Calculated properties

compound, case, functional, remark, result
amorphous In-Ga mixed oxide with a molar In-to-Ga ratio of 1:5, "O atom (neighbours Ga at 1.85 Å (which has 4 O), Ga at 1.87 Å (3 O), Ga at 1.92 Å (4 O); 2.62 Å from the defect) at an O vacancy holding two H (charge 0; as two H on metals; the missing O was bonded to 3 Ga; nearest metals Ga at 1.9 Å, Ga at 2.0 Å, Ga at 2.1 Å, Ga at 3.7 Å and Ga at 3.9 Å)", LAK on r2SCAN geometries, such values missed their lab check; a learned potential made the glass, NQCC C_Q for ¹⁷O 5.10 MHz; quadrupole asymmetry parameter η 0.28
amorphous In-Ga-Zn-O (In:Ga:Zn = 5:1:6), "O atom (bonded to 2 In and 2 Zn at 2.08 to 2.14 Å), defect-free, quenched sample 5", r2SCAN with semicore states, such values missed their lab check; a learned potential made the glass, NQCC C_Q for ¹⁷O 3.92 MHz
amorphous In-Ga-Zn oxide (In:Ga:Zn = 1:3:6), "O atom (bonded to 4 Zn; 3.69 Å from the defect) at an O vacancy holding two H (charge 0; as two H on metals; the missing O was bonded to 2 Ga and 1 Zn; nearest metals Ga at 1.8 Å, Ga at 1.9 Å, Zn at 2.5 Å, Ga at 2.6 Å and Zn at 3.2 Å)", LAK on r2SCAN geometries, such values missed their lab check; a learned potential made the glass, NQCC C_Q for ¹⁷O 1.26 MHz
amorphous In-Ga oxide (In:Ga = 1:2), "O atom (bonded to 3 In and 1 Ga at 2.07 to 2.25 Å), defect-free, quenched sample 3", r2SCAN with semicore states, such values missed their lab check; a learned potential made the glass, NQCC C_Q for ¹⁷O 2.07 MHz
amorphous In-Ga-Zn oxide (In:Ga:Zn = 1:2:1), "O atom (bonded to 2 In, 1 Ga and 1 Zn; 2.90 Å from the defect) at an O vacancy (charge 0; the missing O was bonded to 1 In and 2 Zn; nearest metals Zn at 1.6 Å, In at 1.6 Å, Zn at 1.9 Å, Ga at 3.4 Å and Ga at 3.6 Å)", HSE06 on r2SCAN geometries, "such values missed their lab check; a learned potential made the glass; the sign means little, as η is near 1", NQCC C_Q for ¹⁷O -1.96 MHz
amorphous In-Ga-Zn-O (In:Ga:Zn = 5:1:3), "O atom (bonded to 3 In and 1 Zn; 3.12 Å from the defect) at interstitial H (charge -1; as H on metal; nearest metals Zn at 1.7 Å, In at 1.9 Å, Zn at 2.5 Å, Ga at 2.9 Å and In at 3.2 Å)", r2SCAN, such values missed their lab check; a learned potential made the glass; usually not the lowest form at this charge, NQCC C_Q for ¹⁷O 2.66 MHz; quadrupole asymmetry parameter η 0.13
amorphous InGaZnO4 (cooled at 3 K/ps), "O atom (bonded to 3 Ga; 3.09 Å from the defect) at an O vacancy holding one H (charge -1; as H on metal; the missing O was bonded to 2 In and 1 Zn; nearest metals In at 1.8 Å, In at 1.9 Å, Zn at 2.2 Å, Ga at 3.3 Å and Zn at 3.5 Å)", r2SCAN, "such values missed their lab check; a learned potential made the glass; it may ionize in a larger cell; metals trap two of the electrons, and in HSE06 such forms are almost never as stable as charge +1", NQCC C_Q for ¹⁷O 5.25 MHz; quadrupole asymmetry parameter η 0.30
amorphous In-Ga-Zn-O (In:Ga:Zn = 2:1:3), "O atom (bonded to 2 In and 1 Zn; 3.98 Å from the defect) at an O vacancy holding one H (charge +1; as H on metal; the missing O was bonded to 2 In and 2 Zn; nearest metals Zn at 2.0 Å, In at 2.1 Å, In at 2.4 Å, Zn at 2.5 Å and Zn at 3.5 Å)", LAK on r2SCAN geometries, such values missed their lab check; a learned potential made the glass, NQCC C_Q for ¹⁷O 3.93 MHz